With r2SCAN+DMFT at 600 K with a fixed double counting, paramagnetic, with an assumed rate for phonons, we obtain for Co6Si2B (P-62m) (remark: with mostly assumed scattering) a dc resistivity ρ at T = 600 K (DMFT) of 70 μΩ cm.
Calculations on Ho6Mn23 (Fm-3m, #225) with r2SCAN+DMFT at 600 K with a fixed double counting, paramagnetic, with an assumed rate for phonons yield a dc resistivity ρ at T = 600 K (DMFT) of 163 μΩ cm and a DFT+DMFT thermopower S(600 K) of 4.9 μV K⁻¹.
With r2SCAN+DMFT at 600 K with a fixed double counting, paramagnetic, with an assumed rate for phonons, we obtain for MnFe5 (Amm2) a dc resistivity ρ at T = 600 K (DMFT) of 73 μΩ cm and a S(600 K) from paramagnetic DMFT of -3 μV K⁻¹.
Calculations on KSbO3-type Bi3Ru3O11 with r2SCAN+DMFT at 600 K, paramagnetic, with an assumed rate for phonons yield a dc resistivity ρ at T = 600 K (DMFT) of 496 μΩ cm.